Simulation summary

*CHC(O)CC(C)O + *O → *CC(O)CC(C)O + *OH on Mo(321)
functional: harmonic transition-state theory on rev-vdW-DF2
remark: this method missed its lab check on barriers
base-10 logarithm of the per-site forward rate constant in s⁻¹ at 200 °C and unit coverages: -2.9
base-10 logarithm of the per-site forward rate constant in s⁻¹ at 300 °C and unit coverages: -0.1
base-10 logarithm of the per-site forward rate constant in s⁻¹ at 400 °C and unit coverages: 1.9
lg(k_rev/s⁻¹) at 300 °C, site-normalised, unit coverages: 6.8

bulk SiGe (F-43m) in which 0.926% of the silicon sites are occupied by indium (impurity density 2.2×10²⁰ cm⁻³), ordered alloy, periodic array of neutral dopants, at the undoped r2SCAN lattice, no spin-orbit coupling
functional: LAK on r2SCAN geometries
remark: not checked against measurements
hole Fermi energy (E_v − E_F) with the acceptors replaced by host atoms and their holes compensated by jellium: 0.134 eV

first transition state in the aqueous cleavage of the Si-N bond of Si(NH2)2F-NHSiH3 (a cluster model of silicon nitride) by water, 3 further explicit waters, in pure water, associative path; at this point: Si-O forms
functional: B3LYP-D4/C-PCM
Si–N_LG distance (LG: leaving group): 1.720 angstrom
unsigned wavenumber of the imaginary mode: 96 1/cm
silicon–oxygen separation along the forming bond: 2.427 angstrom
angle between the forming bond and the leaving-group bond: 82 °

encounter complex for gas-phase conversion of MoOF₄ and SiH(CH₃)₃ into MoH(O)F₃ and SiF(CH₃)₃ by ligand exchange, singlet
functional: PW6B95-D3(BJ)//ωB97X-D3(BJ)
remark: not checked against measurements
ΔH_298 with respect to the isolated reactants: -33.7 kJ mol⁻¹

non-crystalline In-Ga oxide of metal composition In:Ga = 1:1, O atom (bonded to 3 Ga at 1.81 to 1.94 Å), defect-free, quenched sample 2
functional: r2SCAN meta-GGA
remark: such values missed their lab check; a learned potential made the glass
¹⁷O quadrupole coupling constant (C_Q): 5.84 MHz
quadrupole asymmetry parameter η: 0.24

the gas-phase dissociation CH2SH⁻ → CH2 + SH⁻, parent molecule: sulfanylmethyl radical
functional: ωB97M-V//ωB97X-D3(BJ)
remark: not checked against measurements
dissociation energy (T = 0 K): 2.14 eV

rutile TiO₂ with 2 Ti replaced by Al and 1 oxygen vacancy in a supercell of 8 formula units, lowest arrangement found, (100) film at +1% biaxial strain, space group P1, the ideal rutile cell's axes
functional: DFT (PBEsol)
remark: not checked against measurements; undoped rutile TiO2 comes out much too soft; includes local shifts around the defects
mean Ti polar displacement ⟨u_a⟩: 0.044 angstrom
average b-axis polar displacement of titanium atoms: 0.047 angstrom
average polar displacement of Ti along c: 0.052 angstrom
P_ionic from formal oxidation states: 14.6 μC cm⁻²

the gas-phase ion-pair formation e⁻ + GaOCl → GaCl⁺ + O⁻ + e⁻
functional: r2SCAN-D4//ωB97X-D3(BJ)
remark: not checked against measurements
0 K thermochemical threshold energy: 11.59 eV

GaAs (F-43m), in tension along [100], other stresses relaxed
functional: r2SCAN meta-GGA
E_strain at tensile strain ε = 30%: 499.2 meV per atom
E_strain at tensile strain ε = 32.5%: 566.2 meV per atom
E_strain at tensile strain ε = 35%: 631.3 meV per atom

magnesium- and molybdenum-codoped wurtzite AlN, with 6.25% and 2.08% of cation sites occupied, respectively, stress-free, one quasi-random Al44Mg3MoN48 cell, single domain
functional: HSE06 hybrid DFT
remark: the same calculation in r2SCAN+rVV10 missed its lab check
piezoelectric charge coefficient (d33): 6.6 pm/V
piezoelectric charge coefficient (d31): -2.6 pm/V
piezoelectric charge coefficient (d15): -2.6 pm/V
d33,f (clamped film, along c): 4.92 pm/V

bare Ru(0001), C atom (bonded to 2 O and C, and to Ru of the surface) of intact adsorbed CF3COOH, coverage 0.99 per nm²
functional: r2SCAN ΔSCF on r2SCAN+rVV10 geometries
remark: its lab check passed, but had no case like this
E_B(C 1s) (E_F = 0, calibrated to one experimental line): 286.23 eV

non-crystalline In-Zn oxide of metal composition In:Zn = 1:3, O atom (bonded to 4 Zn; 2.65 Å from the defect) at interstitial H (charge -1; as a hydroxyl; nearest metals Zn at 2.2 Å, In at 2.4 Å, Zn at 2.5 Å, In at 2.6 Å and Zn at 2.6 Å)
functional: HSE06 on r2SCAN geometries
remark: such values missed their lab check; a learned potential made the glass; it may ionize in a larger cell; metals trap two of the electrons, and in HSE06 such forms are almost never as stable as charge +1; includes a lasting rearrangement of the glass
¹⁷O quadrupole coupling constant (C_Q): 1.22 MHz